Simulation summary

formula; symmetry; system; theory; density of states within about 0.4 eV of the Fermi level [states/eV per atom]
hexagonal Ga2Al2Pd7; P-6m2; lattice fixed to that of Ni7Al2Ga2; DFT-PBE; 0.317
PbSi11; Cm; -; DFT-PBE; 0.072